Crystal & System & Method & Remark & Result \\
\hline
Si(001) 2x1 (rest of the surface covered with H) & reaction GeH3Cl(g) → GeH3* + Cl* (dissociative adsorption) at the two atoms of one dimer (bare Si and bare Si), simulation cell of area 2.36 nm² & transition-state theory on RPBE//r²SCAN+rVV10 & r2SCAN+rVV10 missed its lab check on barriers & common logarithm of the reaction rate in s⁻¹ per open site under 1 Torr of reactant gas at 400 °C 0.6; common logarithm of the reaction rate in s⁻¹ per open site under 1 Torr of reactant gas at 600 °C 0.9; common logarithm of the reaction rate in s⁻¹ per open site under 1 Torr of reactant gas at 800 °C 1.2; common logarithm of the reaction rate in s⁻¹ per open site under 1 Torr of reactant gas at 1000 °C 1.4 \\
α-cristobalite SiO$_{2}$(101) terminated by 4.9 non-geminal single silanol groups per nm² & reaction O-SiMe3* + HfCl4 → O-HfCl3* + SiMe3Cl (inhibitor's displacement; following O-H* + SiMe3(NMe2) → O-SiMe3* + HNMe2; the grafted Si is bonded to one O of the surface), surface supercell of 1.63 nm² & transition-state theory on HSE06-D3(BJ)//r²SCAN+rVV10 & not checked against measurements & common logarithm of the barrier-crossing frequency per free site, in s⁻¹, from the gas at 1 Torr and 200 °C -11.2; common logarithm of the barrier-crossing frequency per free site, in s⁻¹, from the gas at 1 Torr and 300 °C -9.3; common logarithm of the barrier-crossing frequency per free site, in s⁻¹, from the gas at 1 Torr and 400 °C -8.0; log10 of the surface reaction rate constant in s⁻¹, starting from the adsorbed state, at 100 °C -16.8; log10 of the surface reaction rate constant in s⁻¹, starting from the adsorbed state, at 200 °C -10.8; log10 of the surface reaction rate constant in s⁻¹, starting from the adsorbed state, at 300 °C -6.9 \\